Computed values

We ran HSE06 on S on O's site next to Sn on Si's site in alpha-quartz SiO2 (P3221) (charge -1, spin 1/2, about C1 symmetry, nucleus: O with 1 Si at 1.57 Å and 1 Sn at 2.00 Å, 2.0 Å from the atom with the most spin) and found that its p-projected spin magnetization within the atom's PAW sphere is 0.005 electrons. When Ga on Si's site next to interstitial F in 4H-SiC (P63mc) (4H polytype, charge 0, on the Si site with 4 C at 1.89 to 1.90 Å) is calculated with r²SCAN (remark: such values missed their lab check), the initial-state Si 2p BE shift vs. the perfect crystal (avg. of 2 atoms, 3.3 Å from defect center) is -0.15 eV, the initial-state C 1s BE shift vs. the perfect crystal (avg. of 2 atoms, 3.3 Å from defect center) is 0.14 eV, the Si 2p E_B(defective) − E_B(pristine) in the initial-state picture for an atom 3.5 Å from the defect centre is 0.02 eV and the initial-state C 1s BE shift vs. the perfect crystal (avg. of 2 atoms, 3.5 Å from defect center) is 0.19 eV.